{"formula": "GdP", "sg": "Fm-3m", "xc": "DFT-r2SCAN", "Raman scattering efficiency of the most intense mode [×10⁻⁹ per cm per sr]": 0, "total Raman scattering efficiency [×10⁻⁹ per cm per sr]": 0}
{"formula": "cubic SrHfO₃", "sg": "Pm3̄m", "xc": "DFT-r2SCAN", "Raman scattering efficiency of the most intense mode [×10⁻⁹ per cm per sr]": 0, "total Raman scattering efficiency [×10⁻⁹ per cm per sr]": 0, "Tr(ε∞)/3": 4.07}